Task: estimate the r2SCAN+D3(BJ) result for Te-site I (site 2 of 6) in CsSiTe3 (space group Cc) (1 in 24) (remark: doubtful: it includes the strain energy of another functional's geometry).
Answer: substitution energy 0.1 eV

Q: What does r2SCAN+D3(BJ) give for the (100) surface of CePdAl3 (space group I4mm) (8.5 Å film)?
A: The density of states within about 0.2 eV of the Fermi level is 1.551 states/eV per atom.

Task: estimate the r2SCAN meta-GGA result for Zn substituting for Ag in BaMg2AgIn (space group I4mm) (20% Zn).
Answer: density of states within about 0.4 eV of the Fermi level 0.660 states/eV per atom

Task: estimate the HSE06 hybrid DFT result for W2Si10C11N (space group P1).
Answer: density of states within about 0.4 eV of the Fermi level 0.320 states/eV per atom

Task: estimate the r2SCAN0 result for Li3NbO4 (space group Pmn21).
Answer: computed widest gap near the Fermi level 8.250 eV and computed gap between filled and empty levels 8.250 eV

Q: What does vdW-DF2 give for Hf5SSe8Te (space group Cm) (remark: doubtful: it includes the strain energy of another functional's geometry)?
A: The formation energy is -1.3 eV per atom.

Q: What does HSE06 hybrid DFT give for Hf2Zr2N3 (space group Cm) (remark: doubtful: this method may have relaxed the cell to another structure than the given one)?
A: The density of states within about 0.4 eV of the Fermi level is 0.351 states/eV per atom.

Task: estimate the MACE-MPA-0 (machine-learned potential) result for Y3Sc2SiTe5 (space group C2/m).
Answer: formation energy -1.3 eV per atom

Q: What does r2SCAN+D3(BJ) give for a neutral Pt-on-S antisite (site 5 of 8) in PtTiNb2S8 (space group P3m1) (36-atom cell, from the pure elements)?
A: The formation energy is 2.4 eV.

Q: What does r2SCAN meta-GGA give for TiVZn4 (space group P4/mmm)?
A: The density of states within about 0.2 eV of the Fermi level is 0.518 states/eV per atom.

Q: What does r2SCAN meta-GGA give for Se-site Sb (next to 2 Cd and 2 Zn) in CdZn3Se4 (space group Amm2) (1 in 16)?
A: The substitution energy is 2.7 eV.

Task: estimate the r2SCAN+rVV10 result for Mg-site Pb in Mg2YPd5 (space group I4/mmm) (1 in 8).
Answer: density of states within about 0.4 eV of the Fermi level 0.318 states/eV per atom

Task: estimate the r2SCAN+D3(BJ) result for an isolated sheet of 1T-Ta2CS2 (3 layers).
Answer: cleavage energy 0.5 J/m²

Task: estimate the SevenNet-0 (machine-learned potential) result for Ta2Nb2CN3 (space group P-3m1).
Answer: elastic constant C44 80.63 GPa and Poisson's ratio (Hill average) 0.358

Q: What does PBEsol+DMFT give for Pt3PdNi4 (space group P4mm)?
A: The largest lasting moment of a d shell in the paramagnet is 0.503 μB and the largest instantaneous moment of a d shell is 1.069 μB.

Task: estimate the DFT (PBEsol) result for minium (Pb3O4).
Answer: lattice constant a 8.837 Å and lattice constant c 6.669 Å
Experimentally, it has a = 8.811, c = 6.563 Å (minium, tetragonal, 298 K, neutron powder diffraction).

Task: estimate the r2SCAN meta-GGA result for P-site Si (site 1 of 3) in In7P6As (space group P1) (1 in 18).
Answer: lattice constant a 5.936 Å, lattice constant b 7.277 Å, lattice constant c 9.413 Å, mean distance from the doped site to its 4 nearest neighbours 2.557 Å and change in volume per atom 0.356 %

Q: What does mTASK give for K2MnH6 (space group Fm-3m)?
A: The hole mass (harmonic mean over directions) is 4.506 m_e and the largest spin moment on one atom is 3.499 μB.

Q: What does N12 give for a neutral vacancy on the Bi sublattice (12-fold site) in La7Bi3N2 (space group I4/mmm) (24-atom cell, from the pure elements) (remark: doubtful: it includes the strain energy of another functional's geometry)?
A: The formation energy is 4.0 eV.

Task: estimate the MACE-MPA-0 (machine-learned potential) result for the (110) surface plane of Co3Pt5 (space group P4/mmm) (9.5 Å film).
Answer: surface energy 2.1 J/m²

Q: What does PET-MAD-S 1.6 (machine-learned potential) give for PtPd4Bi (space group C2/m) (remark: without LO-TO splitting)?
A: The highest zone-center phonon frequency is 175 cm⁻¹.

Task: estimate the DFT (PBEsol) result for a neutral vacancy on the N sublattice (next to 2 Hf and 4 Ti) in Hf3TiN4 (space group P4/mmm) (32-atom cell, from the pure elements).
Answer: formation energy 2.8 eV

Q: What does r2SCAN meta-GGA give for the (100) surface plane of Ga4P3Sb (space group I-42m) (8.4 Å film) (remark: doubtful: the cells may differ in a second way, such as a distortion that only some of them made, so their differences needn't come from the stated change)?
A: The work function is 4.8 eV.

Task: estimate the DFT (PBEsol) result for the (001) surface plane of SrP2 (space group P21/c) (5.9 Å film).
Answer: ionization potential 3.7 eV